Calculated properties

Formula & Space group & System & Method & Remark & Result \\
\hline
amorphous InGaO_x (In/Ga = 1/5) & - & O atom (bonded to 3 Ga; 3.18 Å from the defect) at an O vacancy holding one H (charge -1; as H on metal; the missing O was bonded to 3 Ga; nearest metals Ga at 2.1 Å, Ga at 2.2 Å, Ga at 2.3 Å, Ga at 3.1 Å and Ga at 3.7 Å) & DFT-r2SCAN & such values missed their lab check; a learned potential made the glass; metals trap two of the electrons, and in HSE06 such forms are almost never as stable as charge +1; includes a lasting rearrangement of the glass & quadrupole coupling C_Q of ¹⁷O 4.88 MHz; field-gradient asymmetry η 0.34 \\
amorphous InZnO_x (In/Zn = 1/3) & - & In atom (with a share of the trapped electrons; neighbours O at 2.11, 2.24, 2.26 and 2.44 Å; nearest metal Zn at 2.74 Å; 1.89 Å from the defect) at an O vacancy (charge 0; the missing O was bonded to 1 In and 3 Zn; nearest metals Zn at 1.7 Å, In at 1.9 Å, Zn at 2.1 Å, Zn at 2.4 Å and Zn at 3.2 Å) & DFT-r2SCAN & a learned potential made the glass; it may ionize in a larger cell & gain of s electrons in the atom's sphere (relative to the same atom without the defect) 0.15 \\
methylated a-SiO$_2$ (SiOCH model) with 2.8 Si-CH$_3$ and 1.4 OH per nm² & - & inhibitor layer of FC6H4NH2 (bound by FC6H4NH2 → C6H5NF* + H*, opening a bond of the surface), simulation cell cross-section 1.45 nm² & HSE06-D3(BJ)//r²SCAN+rVV10 & r2SCAN+rVV10 missed its lab check on layers' densities and losses; one patch of a glass that a learned potential made; the slab may have a lower form; this layer may not form & reaction energy per added molecule (from 0 to 0.7 per nm²) -1.02 eV; reaction energy per added molecule (from 0.7 to 1.4 per nm²) -0.94 eV; reaction energy per added molecule (from 1.4 to 2.1 per nm²) -0.27 eV; reaction energy per added molecule (from 2.1 to 2.8 per nm²) -0.33 eV; reaction energy per added molecule (from 2.8 to 3.4 per nm²) -0.34 eV; reaction energy per added molecule (from 3.4 to 4.1 per nm²) -0.04 eV \\
amorphous Si$_3$N$_4$ with 4.3 NH$_2$ and 4.3 NH per 100 Å² of surface & - & reaction N-H* + Hf(NMe2)4 → N-Hf(NMe2)3* + HNMe2 (Hf(NMe2)4 = tetrakis(dimethylamido)hafnium) at a full inhibitor layer of methanesulfonic acid (bound by MeSO3H + NH2* → CH3SO3* + NH3; 3.4 per nm²), less one molecule per cell,, at a gas pressure of 10 Pa, in a 1.16 nm² simulation cell & transition-state theory on HSE06-D3(BJ)//r²SCAN+rVV10 & not checked against measurements; its edge-sharing tetrahedra may be unusually reactive; one patch of a glass that a learned potential made; the slab has a lower form; with estimated vibrations & log10 of the net rate per site in s⁻¹, ignoring competing reactions (150 °C) -12.0; log10 of the net rate per site in s⁻¹, ignoring competing reactions (250 °C) -11.2; log10 of the net rate per site in s⁻¹, ignoring competing reactions (350 °C) -10.6 \\
wurtzite GaN & P63mc & Ca on Ga's site next to a vacancy of N, net spin 0 μB at charge +2 and 1 μB at charge +1 & DFT-r2SCAN & from an extrapolated curve; such barriers missed their lab check, and real ones can be far lower & classical capture barrier from the configuration-coordinate curves (electron capture at charge +2) 0.41 eV \\
gas-phase dissociation RhCp(CO)(PMe3)⁺ → RhCp(PMe3) + CO⁺ & - & - & ωB97M-V//ωB97X-D3(BJ) & not checked against measurements; a ground state's spin is unsure & dissociation energy at 0 K 10.26 eV \\
wurtzite ZnO & P63mc & Li on Zn's site next to interstitial H, charge 0, atom: Li with 4 O at 1.87 to 2.28 Å and 3 Zn at 2.61 Å, part of the defect & PBEsol ΔSCF on r²SCAN geometries & such values missed their lab check, which had only other elements & core-level Li 1s binding-energy shift (relative to Li on Zn's site at charge -1) 0.76 eV \\
alpha-Al$_2$O$_3$ & R$\bar{3}$c & Y$_{\mathrm{Al}}$, charge 0, atom: O with 4 Al at 1.87 to 2.05 Å, 3.1 Å from the defect & r²SCAN ΔSCF & such values missed their lab check & core-level O 1s binding-energy shift (relative to the perfect crystal) 0.05 eV; initial-state part of the O 1s shift (relative to the perfect crystal) 0.20 eV; final-state (screening) part of the O 1s shift (relative to the perfect crystal) -0.15 eV \\
the reaction SiF3N(CH3)2* → SiF2N(CH3)2* + F* on Si-terminated Mo3Si(110) & - & - & rev-vdW-DF2 & not checked against measurements & reaction energy (each species adsorbed separately) -0.77 eV \\
pristine W(110) & - & full inhibitor layer of benzenethiol (bound by PhSH → C6H5* + S* + ½ H2), in-plane cell area 1.48 nm², areal density of 2.0 molecules/nm² & r²SCAN+rVV10 & this method missed its lab check on layers' densities and losses; the first product reacted further; this form may be reached only by further steps & mean reaction energy per molecule -5.65 eV; reaction energy of putting back the most weakly held molecule -4.98 eV \\
La$_2$O$_3$ (0001) facet (hexagonal phase, hydroxylated with OH, rearranged) with Cl in place of OH at an areal density of 10.0 nm⁻² & - & removal of one surface atom as LaCl3(g), 1.20 nm^2 surface supercell & r²SCAN+rVV10 & not checked against measurements; a rebuilt layer, which a real surface needn't reach; an upper bound & removal energy (at the easiest site found, with any ligands taken from the surface) 5.21 eV \\
non-crystalline In–Ga–Zn oxide with [In]:[Ga]:[Zn] = 1:3:2 & - & O atom (bonded to 1 In, 2 Ga and 1 Zn; to 1 In, 1 Ga and 1 Zn without the defect; 2.57 Å from the defect) at interstitial H (charge -1; as H on metal; nearest metals Zn at 1.7 Å, In at 1.8 Å, Ga at 2.8 Å, In at 3.2 Å and Zn at 3.2 Å) & LAK on r²SCAN geometries & such values missed their lab check; a learned potential made the glass; the structure isn't a minimum in HSE06; usually not the lowest form at this charge & quadrupole coupling C_Q of ¹⁷O -2.67 MHz \\